optB88-vdW//rev-vdW-DF2 predicts that *SiHN(C(CH<sub>3</sub>)(NCH<sub>3</sub>))(CH<sub>3</sub>) → *SiN(C(CH<sub>3</sub>)(NCH<sub>3</sub>))(CH<sub>3</sub>) + *H over Ru(10-15) (remark: the same calculation in rev-vdW-DF2 missed its lab check) has an energy barrier for the surface reaction from the adsorbed initial state of 0.03 eV.